An O atom (neighbours Ga at 1.82 Å (which has 5 O), Ga at 1.92 Å (4 O), Zn at 1.97 Å (4 O); 2.48 Å from the defect) at interstitial H (charge -1; as H on metal; nearest metals Ga at 1.6 Å, In at 2.0 Å, Ga at 2.9 Å, Ga at 3.1 Å and Ga at 3.1 Å) in amorphous InGaZnO4 of low density (5.24 g/cm³) was studied in LAK on r2SCAN geometries (remark: such values missed their lab check; a learned potential made the glass; usually not the lowest form at this charge; the sign means little, as η is near 1), where its nuclear quadrupole coupling constant C_Q of ¹⁷O equals 4.97 MHz and its EFG asymmetry parameter η equals 0.96.